free-standing (-111) slab of monoclinic (P21/c) Hf0.5Zr0.5O2 with 6 cation layers, Hf and Zr in alternate planes, with 2 H2O taken up on each face, doped with 1 Ti for Hf per 44 Å² cell, dopants in the outermost cation layer at the face with the higher vacuum level before doping
functional: one-shot HSE06 on r²SCAN+rVV10 orbitals and geometries
remark: not checked against measurements
solution energy (taking up rutile TiO2 and giving off monoclinic HfO2): 0.264 eV per Ti